Simulation summary

* Nb₂Ni [I4/mcm]: DFT (r2SCAN) shear modulus 65.9 GPa, Young's modulus 178 GPa, Poisson ratio 0.35, density 8.69 g/cm³, hydrostatic bulk modulus 203 GPa, universal anisotropy index 0.29
* KBCl₄ [P2₁/m]: r²SCAN+rVV10 shear modulus 4.9 GPa, Young's modulus 13.0 GPa, Poisson ratio 0.33, density 2.01 g/cm³, hydrostatic bulk modulus 12.1 GPa, universal anisotropy index 3.7
* CsTi3Si2O(PO4)6 [C2/c]: r²SCAN+U shear modulus 34.6 GPa, Young's modulus 85.4 GPa, Poisson ratio 0.23, density 2.95 g/cm³, hydrostatic bulk modulus 51.7 GPa, universal anisotropy index 0.99
* Ba₂YTaS₆ [Fm3̄m]: r²SCAN+rVV10 shear modulus 36.3 GPa, Young's modulus 93.8 GPa, Poisson ratio 0.29, density 4.79 g/cm³, hydrostatic bulk modulus 74.9 GPa, universal anisotropy index 0.92
* ScRhPdCu [Pmmm]: DFT (r2SCAN) shear modulus 65.3 GPa, Young's modulus 173 GPa, Poisson ratio 0.32, density 9.02 g/cm³, hydrostatic bulk modulus 162 GPa, universal anisotropy index 0.83
* Sr₂Pd₃AuGe₄ [P4̄m2]: DFT (r2SCAN) shear modulus 30.5 GPa, Young's modulus 82.4 GPa, Poisson ratio 0.35, density 8.09 g/cm³, hydrostatic bulk modulus 90.7 GPa, universal anisotropy index 0.76
* Rb(H₂SeO₃)(HSeO₃) [P2₁2₁2₁]: DFT (r2SCAN) shear modulus 10.6 GPa, Young's modulus 26.8 GPa, Poisson ratio 0.26, density 3.42 g/cm³, hydrostatic bulk modulus 18.4 GPa, universal anisotropy index 0.31
* SrCa₆La [C2/m]: DFT (r2SCAN) shear modulus 8.9 GPa, Young's modulus 22.8 GPa, Poisson ratio 0.28, density 2.17 g/cm³, hydrostatic bulk modulus 17.4 GPa, universal anisotropy index 3.8